Calculated properties

TaNbO5 (space group C2/m); PBE (remark: doubtful: it includes the strain energy of another functional's geometry); formation energy referenced to the Cmmm phases of Ta2O5 and Nb2O5: -0.287 meV per atom
Ta3NbO10 (space group Cm); SevenNet-l3i5 (machine-learned potential); formation energy referenced to the Cmmm phases of Ta2O5 and Nb2O5: -0.619 meV per atom